Computed values

RbAgHfTe₃ in P2₁/m by PET-MAD-S 1.6 (machine-learned potential) -> formation energy -0.94 eV/atom